Au1 O2 (P4_2/mnm)
functional: WC
remark: doubtful: it includes the strain energy of another functional's geometry
energy per atom referenced to the Fd-3m structure: -158.5 meV atom⁻¹

In1 Li1 (R-3m)
functional: rSCAN
remark: doubtful: it includes the strain energy of another functional's geometry
energy per atom referenced to the Fd-3m structure: 134.9 meV atom⁻¹

willemite-II Si3N4 (I-43d)
functional: AM05
energy per atom referenced to the Fd-3m structure: 15.44 meV atom⁻¹

alpha-quartz GeO2 (P3_221)
functional: WC
energy per atom referenced to the Fd-3m structure: -253.2 meV atom⁻¹

SnO2 (P3221)
functional: PBE
energy per atom referenced to the Fd-3m structure: -120.2 meV atom⁻¹